Crystal; Space group; Case; Theory; Remark; E_vac − E_F [eV]
V-Co-Al compound VCo4Al5; P4/mmm; (110) surface plane, thickness t = 5.9 Å; r2SCAN; doubtful; 4.7
Fe-Ir-Rh compound FeIr2Rh; I4/mmm; (100) surface plane, thickness t = 7.6 Å; r2SCAN+rVV10; -; 5.1